Simulation summary

LuAlWO6 (space group P312); PET-MAD-S 1.6 (machine-learned potential) (remark: without LO-TO splitting); highest optical phonon frequency at Γ: 806 1/cm